Computed values

reaction RuO(Cp)* → Ru(Cp)* + O* on Ru(10-11) by harmonic transition-state theory on r2SCAN+rVV10//rev-vdW-DF2 (remark: the same calculation in rev-vdW-DF2 missed its lab check on barriers) => log10 of the forward rate constant in s⁻¹ at 200 °C 10.7, log10 of the forward rate constant in s⁻¹ at 300 °C 11.1, log10 of the forward rate constant in s⁻¹ at 400 °C 11.3, log10(k_rev/s⁻¹) at 300 °C, per site at unit coverages 6.1
conversion of adsorbed CH2CHCCH and adsorbed oxygen into adsorbed CHCHCCH and adsorbed OH on Mo(110) by harmonic transition-state theory on RPBE//rev-vdW-DF2 => common logarithm of the rate constant of the forward reaction in s⁻¹ per site, at 200 °C and unit coverages -1.9, common logarithm of the rate constant of the forward reaction in s⁻¹ per site, at 300 °C and unit coverages 0.7, common logarithm of the rate constant of the forward reaction in s⁻¹ per site, at 400 °C and unit coverages 2.5, log10(k_rev/s⁻¹) at 300 °C, per site at unit coverages 7.6